Computed values

We ran ωB97M-V//r²SCAN+rVV10 on SiMe2(NMe2)2 adsorbed on fluorinated bixbyite Y2O3(111), with 3.1 bridging F per nm² (adsorbed as the whole molecule, 0.52 per square nanometre) (remark: not checked against measurements) and found that its adsorption energy (negative if bound) is -1.48 eV.

When MoBr3 adsorbed on the Si-terminated Mo5Si3(110) surface is calculated with RPBE//rev-vdW-DF2 (remark: the same calculation in rev-vdW-DF2 missed its lab check), the adsorption energy (negative if bound) is -3.49 eV and the formation energy (against Mo(s), HBr(g) and H2(g)) is -3.14 eV.

When Ru(acac)2(CO)2 adsorbed on Al/Ru-terminated RuAl(110) (acac: acetylacetonate) is calculated with rev-vdW-DF2 (remark: this method missed its lab check), the adsorption energy (negative if bound) is -3.11 eV and the formation energy (against Ru(s), CH4(g), H2O(g) and H2(g)) is 11.30 eV.

We ran RPBE//rev-vdW-DF2 on RuF5 on B/Ru(0001) at an B precoverage of 23.6 atoms/nm² (slab area 1.02 × 10⁻¹⁴ cm² per cell) (remark: the same calculation in rev-vdW-DF2 missed its lab check on clean surfaces; the surface itself rearranges; the layer rearranges into a higher form than its reference, and a lower one may exist; an adsorbed state may be short-lived; it may split as it lands; the layer has a lower arrangement that the search missed; the search may have missed a lower arrangement of the layer) and found that its adsorption energy (negative if bound) is -3.81 eV and its change in adsorption energy from the clean surface (positive if weaker) is -0.99 eV.

We ran HSE06-D3//r²SCAN+rVV10 on ZrCp(NMe2)3 adsorbed on amorphous HfO2 with 6.7 F per nm² (adsorbed as the whole molecule, 0.84 per square nanometre) (remark: not checked against measurements; one small patch, and a learned potential made the glass; the surface is metastable, as it has a lower form) and found that its adsorption energy (negative if bound) is -2.58 eV.

We ran optB88-vdW//rev-vdW-DF2 on CH3 on Al-terminated Al3Ta(110) with a preadsorbed CH3O density of 8.6 × 10¹⁴ cm⁻² (slab area 1.4 × 10⁻¹⁴ cm² per cell) (remark: the same calculation in rev-vdW-DF2 missed its lab check on clean surfaces; the surface itself rearranges; the layer rearranges into a higher form than its reference, and a lower one may exist; the layer has a lower arrangement that the search missed) and found that its adsorption energy (negative if bound) is -1.95 eV and its change in adsorption energy from the clean surface (positive if weaker) is 0.19 eV.

When pyridine adsorbed on β-Si3N4(10-10) with 4.5 NH2 and 4.5 NH per nm² (adsorbed as the whole molecule, 0.76 per square nanometre) is calculated with r²SCAN+rVV10 (remark: not checked against measurements), the adsorption energy (negative if bound) is -0.59 eV.

We ran r²SCAN+rVV10 on Ta(NMe2)5 adsorbed on bare θ-TaN(0001), ending in Ta (adsorbed as the whole molecule, 1.12 per square nanometre) (remark: this method missed its lab check; the surface is metastable, as it has a lower form; at best metastable, as a reacted form is lower in r2SCAN+rVV10) and found that its adsorption energy (negative if bound) is -2.53 eV.

We ran r²SCAN+rVV10//rev-vdW-DF2 on Al(C2H5)2(dmap) adsorbed on Al-terminated Ni2Al3(10-11) (dmap: 1-dimethylamino-2-propoxide) (remark: the same calculation in rev-vdW-DF2 missed its lab check) and found that its adsorption energy (negative if bound) is -2.06 eV and its formation energy (against Al(s), CH4(g), H2O(g), NH3(g) and H2(g)) is 4.52 eV.

We ran RPBE-D3//r²SCAN+rVV10 on CHF3 on CH3-terminated Si(111), all top-layer Si dangling bonds capped by CH3 (adsorbed as the whole molecule, 0.87 per square nanometre) (remark: not checked against measurements) and found that its adsorption energy (negative if bound) is -0.12 eV.

When C2H2 adsorbed on Al/Rh-terminated RhAl(110) precovered with 15.8 Al per nm² (1.01 nm² cell) is calculated with optB88-vdW//rev-vdW-DF2 (remark: the same calculation in rev-vdW-DF2 missed its lab check on clean surfaces; the surface itself rearranges), the adsorption energy (negative if bound) is -2.01 eV and the change in adsorption energy from the clean surface (positive if weaker) is 0.24 eV.

We ran ωB97M-V//r²SCAN+rVV10 on GeH4 on 4H-polytype SiC(0001) whose top Si atoms each carry one H (adsorbed as the whole molecule, 1.02 per square nanometre) (remark: not checked against measurements) and found that its adsorption energy (negative if bound) is -0.18 eV.

We ran rev-vdW-DF2//r²SCAN+rVV10 on HNMe2 adsorbed on bare tetragonal SrTiO3(001), TiO2-ended (adsorbed as the whole molecule, 0.83 per square nanometre) (remark: the real surface's reconstruction is left out) and found that its adsorption energy (negative if bound) is -1.40 eV.

We ran r²SCAN+rVV10//rev-vdW-DF2 on Al(CH3)2Cl adsorbed on Al/Sc-terminated Al3Sc(111) precovered with 2.5 (MeCp) per nm² (slab area 2.03 × 10⁻¹⁴ cm² per cell) (remark: the same calculation in rev-vdW-DF2 missed its lab check on clean surfaces; the surface itself rearranges; the layer rearranges into a higher form than its reference, and a lower one may exist; may include a further rebuilding of the surface) and found that its adsorption energy (negative if bound) is -1.05 eV.

We ran rev-vdW-DF2//r²SCAN+rVV10 on InMe3 adsorbed on GaAs(110), with one OH on each top Ga and one H on each top As (adsorbed as the whole molecule, 0.74 per square nanometre) (remark: not checked against measurements; the surface is metastable, as it has a lower form; at best metastable, as a reacted form is lower in r2SCAN+rVV10) and found that its adsorption energy (negative if bound) is -0.92 eV.

When CO adsorbed on Si-terminated HfSi(210) (axes b < c < a) is calculated with rev-vdW-DF2 (remark: this method missed its lab check), the adsorption energy (negative if bound) is -1.43 eV and the formation energy (against CH4(g), H2O(g) and H2(g)) is 1.32 eV.

When AsH3 adsorbed on hydroxylated β-Ga2O3(010), with 5.8 terminal OH and 5.8 bridging OH per nm² (coverage 0.73 per nm², intact) is calculated with rev-vdW-DF2//r²SCAN+rVV10 (remark: not checked against measurements), the adsorption energy (negative if bound) is -0.30 eV.

When Hf(NMe2)4 adsorbed on fluorinated bixbyite In2O3(111), with 10.1 F per nm² (adsorbed as the whole molecule, 0.56 per square nanometre) is calculated with HSE06-D3//r²SCAN+rVV10 (remark: not checked against measurements; the gap nearly closes, so it's sensitive to the cell and method; one of several forms of this termination; a bond of the surface opens), the adsorption energy (negative if bound) is -3.20 eV.

We ran HSE06-D3//r²SCAN+rVV10 on iPrOH adsorbed on bare In0.5Ga0.5As(110) (adsorbed as the whole molecule, 0.69 per square nanometre) (remark: the same calculation in r2SCAN+rVV10 missed its lab check; the alloy is an ordered stand-in) and found that its adsorption energy (negative if bound) is -1.15 eV.

When SiH3N(CH3)2 adsorbed on Si-terminated CoSi2(111) precovered with 2.7 Me-amd per nm² (1.49 nm² cell, Me-amd: N,N'-dimethylacetamidinate) is calculated with RPBE//rev-vdW-DF2 (remark: the same calculation in rev-vdW-DF2 missed its lab check on clean surfaces; an adsorbed state may be short-lived; the layer has a lower arrangement that the search missed), the adsorption energy (negative if bound) is 0.42 eV.

When SiH2Cl2 adsorbed on Ni-terminated δ-Ni2Si(100) (axes b < a < c) precovered with 22.9 Ni per nm² (slab area 1.05 × 10⁻¹⁴ cm² per cell) is calculated with rev-vdW-DF2 (remark: this method missed its lab check on clean surfaces; an adsorbed state may be short-lived; it may split as it lands), the adsorption energy (negative if bound) is -0.97 eV.

When MoO2Br2(ads) on Si-terminated t-MoSi2(112) (H precoverage = 7.3 nm⁻²) (slab area 1.24 × 10⁻¹⁴ cm² per cell) is calculated with optB88-vdW//rev-vdW-DF2 (remark: the same calculation in rev-vdW-DF2 missed its lab check on clean surfaces; the surface itself rearranges; the layer rearranges into a higher form than its reference, and a lower one may exist), the adsorption energy (negative if bound) is -2.91 eV.

When benzenamine adsorbed on clean GaP(110) (adsorbed as the whole molecule, 0.80 per square nanometre) is calculated with ωB97M-V//r²SCAN+rVV10 (remark: the same calculation in r2SCAN+rVV10 missed its lab check), the adsorption energy (negative if bound) is -1.51 eV.

We ran optB88-vdW//rev-vdW-DF2 on SiH3N(CH3)2 on Si-terminated TaSi2(10-12) with a preadsorbed CH3O density of 7.9 × 10¹⁴ cm⁻² (slab area 1.53 × 10⁻¹⁴ cm² per cell) (remark: the same calculation in rev-vdW-DF2 missed its lab check on clean surfaces; the surface itself rearranges; the layer rearranges into a lower form than its reference; an adsorbed state may be short-lived; it may split as it lands; the layer has a lower arrangement that the search missed; the search may have missed a lower arrangement of the layer; may include a further rebuilding of the surface) and found that its adsorption energy (negative if bound) is -0.48 eV.

We ran optB88-vdW//rev-vdW-DF2 on Al(CH3CH(CH2)CH3)Cl2 adsorbed on Al/Cu-terminated η2-CuAl(001) (axes b < c < a) (remark: the same calculation in rev-vdW-DF2 missed its lab check) and found that its adsorption energy (negative if bound) is -2.33 eV and its formation energy (against Al(s), CH4(g), HCl(g) and H2(g)) is -2.20 eV.

When Ru(EtCp)2 adsorbed on bare β-Mo2N(001) (adsorbed as the whole molecule, 0.69 per square nanometre) is calculated with r²SCAN+rVV10 (remark: this method missed its lab check; partly dissociated, with a bond stretched by over 18%; the surface is metastable, as it has a lower form), the adsorption energy (negative if bound) is -2.91 eV.

We ran r²SCAN+rVV10//rev-vdW-DF2 on F(ads) on Ir(211) predosed with F to 12.8 atoms per nm² (slab area 1.09 × 10⁻¹⁴ cm² per cell) (remark: the same calculation in rev-vdW-DF2 missed its lab check on clean surfaces) and found that its adsorption energy (negative if bound) is -2.82 eV and its change in adsorption energy from the clean surface (positive if weaker) is 1.37 eV.

When CH3 adsorbed on Al-terminated Al3Ti(110) precovered with 10.0 Cl per nm² (1.4 nm² cell) is calculated with r²SCAN+rVV10//rev-vdW-DF2 (remark: the same calculation in rev-vdW-DF2 missed its lab check on clean surfaces; the surface itself rearranges; the layer rearranges into a lower form than its reference; an adsorbed state may be short-lived; may include a further rebuilding of the surface), the adsorption energy (negative if bound) is -0.98 eV and the change in adsorption energy from the clean surface (positive if weaker) is 0.78 eV.

We ran RPBE-D3//r²SCAN+rVV10 on EtSH adsorbed on GaN(0001), with three Cl for every four top Ga atoms (adsorbed as the whole molecule, 0.95 per square nanometre) (remark: not checked against measurements; the slab has an unscreened polarization field) and found that its adsorption energy (negative if bound) is -0.27 eV.

We ran HSE06-D3//r²SCAN+rVV10 on OH on the fluorinated anatase TiO2(001) surface (terminal F, 4.7 per nm²) (adsorbed as the whole molecule, 0.78 per square nanometre) (remark: not checked against measurements; the real surface's reconstruction is left out) and found that its adsorption energy (negative if bound) is -0.69 eV.

When AlI3 adsorbed on Al-terminated γ-TiAl(110) precovered with 6.6 I per nm² (slab area 1.37 × 10⁻¹⁴ cm² per cell) is calculated with RPBE//rev-vdW-DF2 (remark: the same calculation in rev-vdW-DF2 missed its lab check on clean surfaces; the surface itself rearranges; the layer rearranges into a higher form than its reference, and a lower one may exist; an adsorbed state may be short-lived; may include a further rebuilding of the surface), the adsorption energy (negative if bound) is 3.20 eV.

When IrF6 on the Si-terminated IrSi(011) surface (axes b < a < c) with a precoverage of 5.1 F per nm² (slab area 1.57 × 10⁻¹⁴ cm² per cell) is calculated with optB88-vdW//rev-vdW-DF2 (remark: the same calculation in rev-vdW-DF2 missed its lab check on clean surfaces; an adsorbed state may be short-lived), the adsorption energy (negative if bound) is -1.64 eV.